Formula	Case	Theory	Result
the second transition state in the aqueous oxidation of the Si-Sb bond of SiF3-SbH2 (a cluster model of antimony-doped silicon) by H2O2	3 further explicit waters, etchant at 1 mol/L, multistep oxidation; at this point: Sb-O forms, Si-Sb breaks, O-O breaks and H transfer	B3LYP-D4/C-PCM	distance between the central Si and the leaving Sb 2.703 Å; magnitude of the unstable-mode frequency 432 cm^-1
first transition state in the aqueous cleavage of the Si-Sb bond of Si(OH)3-SbH2 (a cluster model of antimony-doped silicon) by water	3 further explicit waters, in pure water, associative path; at this point: Si-O forms	B3LYP-D4/C-PCM	distance between the central Si and the leaving Sb 2.591 Å; magnitude of the unstable-mode frequency 104 cm^-1; interatomic distance r(Si-O) for the developing bond 2.274 Å; bond angle between the attacking and departing groups 80 °